{"compound": "zincblende GaP", "system": "Si_Ga-Cd_Ga pair, charge 0, atom: P with 1 Si at 2.24 Å, 2 Ga at 2.37 Å and 1 Cd at 2.53 Å, 2.2 Å from the defect", "method": "HSE06 ΔSCF on r2SCAN geometries", "remark": "such values missed their lab check, which had only other elements; one k-point can split like atoms by about 0.3 eV", "P 2p core-level shift relative to the perfect crystal [eV]": 0.03}